1. RuCo2NiSi8 [P2/m]: PET-OMat-S (machine-learned potential) E_form -0.39 eV atom⁻¹